Task: estimate the DFT (LDA) result for tetragonal BiOBr (P4/nmm) (+1.5% uniaxial strain along [100]).
Answer: strain energy 1.175 meV atom⁻¹ and applied uniaxial stress (σ > 0 for tension) 1.296 GPa